Task: estimate the r2SCAN meta-GGA result for trigonal Fr₂Sn(NH₂)₆ [P3̄].
Answer: effective mass of electrons 0.35 m_e

Task: estimate the r2SCAN meta-GGA result for hexagonal Sc₄AuC₂Sb [P6̄m2].
Answer: electronic DOS at the Fermi energy 0.36 per eV per atom

Task: estimate the r²SCAN+U+rVV10 result for monoclinic Co₂InBr₈ [C2/m].
Answer: cell volume per atom 29.5 Å³/atom

Task: estimate the r2SCAN meta-GGA result for tetragonal Be₄B [P4/nmm].
Answer: Bader volume averaged over Be sites 3.4 Å3 and Bader volume averaged over B sites 25.8 Å3

Q: What does r²SCAN with spin–orbit coupling give for monoclinic HgSbI [C2/m]?
A: The VB spin splitting is 0.00 meV, the valence-band spin-splitting coefficient α is 0.00 eV Å, the SOC-induced conduction-band spin splitting is 0.00 meV and the conduction-band spin-splitting coefficient α is 0.00 eV Å.

Q: What does r2SCAN meta-GGA give for orthorhombic Fe₂Rh₃Al [Cmmm]?
A: The bulk modulus is 213 GPa.

Q: What does r2SCAN meta-GGA give for orthorhombic Zr₂B₃ [Cmcm]?
A: The Zr 4d orbital occupancy per atom is 2.9, the EF-referenced center of mass of the occupied Zr 4d partial DOS is -2.53 eV, the B 2p orbital occupancy per atom is 2.5 and the EF-referenced center of mass of the occupied B 2p partial DOS is -3.87 eV.

Q: What does r2SCAN meta-GGA give for C14 LuMg2 [P63/mmc]?
A: The real part of the dielectric function at 633 nm is -5.4 and the imaginary part of the dielectric function at 633 nm is 7.7.